Simulation summary

At the r2SCAN meta-GGA level, NiSeO4 (space group Cmcm) shows a distance of the first peak above the first inflection of 0.5 eV.
At the r2SCAN meta-GGA level, NiSb2O6 (space group P4_2/mnm) shows a distance of the first peak above the first inflection of 0.6 eV.